When the 10 non-hydroxyl O atoms (those within 4 Å of the defect) at interstitial H (charge -1; as a hydroxyl; nearest metals Ga at 2.4 Å, Zn at 2.5 Å, Ga at 3.1 Å, Ga at 3.6 Å and Zn at 3.6 Å) in a-InGaZnO4 (low density, 5.24 g/cc) is calculated with DFT-r2SCAN (remark: not checked against measurements; a learned potential made the glass; it may ionize in a larger cell; metals trap two of the electrons, and in HSE06 such forms are almost never as stable as charge +1; includes a lasting rearrangement of the glass; without the cell's charged background, about 0.2 eV higher per unit of positive charge), the mean initial-state O 1s binding-energy shift (relative to the same atoms without the defect) is -0.26 eV.